DFT results

CaCu5-type LaNi5 / r²SCAN+rVV10 (remark: doubtful: it includes the strain energy of another functional's geometry) / formation energy: -0.24 eV atom⁻¹ [measured: formation enthalpy = -0.2726 eV/atom (298 K, direct reaction calorimetry)]
monoclinic TiMo3Ge8 (Pm, no. 6), uniaxial ε_[100] = -3%, ε_⊥ = 0 / GGA-PBEsol / DOS near E_F (about ±0.4 eV): 0.363 states/eV per atom / strain energy per atom: 13.19 meV per atom / σ (uniaxial, tension positive): -9.132 GPa
tetragonal ordered Hf0.25Zr0.75S2 (I-42m, no. 121) / rev-vdW-DF2 / calculated direct gap E_g,dir: 1.138 eV
orthorhombic Hf3VCN3 (Amm2, no. 38), ferromagnetic order / WC / DOS near E_F (about ±0.4 eV): 0.375 states/eV per atom / spin polarization around the Fermi energy: 9.33 % / maximum atom-resolved spin moment: 0.806 μB